Computed values

crystal  space group  theory  Debye temperature from elastic constants [K]
Ag12InSn2  I4/m, No. 87  PET-OMat-S (machine-learned potential)  163.7
SrPdAg  Imma  PBEsol  238.4
Ca2Pd2Bi  C2/c, No. 15  PBEsol  210.3
Ca2IrRhAl  Imm2, No. 44  r2SCAN  300.8
Ca3MgIn  Cmcm  PBEsol  269.3
CrMo3Fe2  Amm2, No. 38  MACE-MPA-0 (machine-learned potential)  448.5
Pd6Pt2ZnCd3  I4mm, No. 107  PET-OMat-S (machine-learned potential)  255.4
WMo2Ru5  Fmm2, No. 42  r2SCAN  465.3
Pd3As2  Ibam, No. 72  PBEsol  286.6
VCo5  C2/m  SevenNet-0 (machine-learned potential)  404.9
La2PtCuGe4  Amm2, No. 38  PBEsol  293.3
TiTaNi2AlSi3  Pmm2, No. 25  r2SCAN  496.0